When the (100) surface plane of LaSi (lanthanum monosilicide) (Cmcm, orthorhombic) (4.6 Å slab) is calculated with SevenNet-l3i5 (machine-learned potential), the specific surface energy is 0.86 J/m^2.

When the (100) surface plane of ZnSiO$_3$ (zinc metasilicate) (C2/m, monoclinic) (11.8 Å slab) is calculated with DFT-r2SCAN (remark: doubtful: it includes the strain energy of another functional's geometry), the specific surface energy is 1.93 J/m^2.

When the (0001) surface of SnO2 (P3121) (8.3 Å film) is calculated with SevenNet-0+D3(BJ) (machine-learned potential), the specific surface energy is 0.80 J/m^2.

We ran DFT-PBE on the (100) surface plane of ordered NiGe$_{0.5}$Si$_{0.5}$ (Pmn2$_1$, orthorhombic) (10.2 Å slab) and found that its specific surface energy is 1.59 J/m^2.

We ran PET-OMAD-S (machine-learned potential) on the (100) surface plane of sodium yttrium zinc nitride (NaYZnN$_2$) (I4mm, tetragonal) (3.5 Å slab) and found that its specific surface energy is 0.82 J/m^2.

When the (11-20) surface plane of titanium molybdenum nitride (TiMoN$_2$) (P-6m2, hexagonal) (7.1 Å slab) is calculated with DFT-PBEsol, the specific surface energy is 2.94 J/m^2.

We ran DFT-PBEsol on the (010) surface plane of titanium niobium nitride (Ti$_2$NbN$_3$) (Immm, orthorhombic) (6.5 Å slab) (remark: doubtful: it includes the strain energy of another functional's geometry) and found that its specific surface energy is 1.56 J/m^2.

When a (010)-oriented surface of Al2InGaTe3Se (Immm) (d_slab = 8.8 Å) is calculated with DFT-r2SCAN, the specific surface energy is 0.28 J/m^2.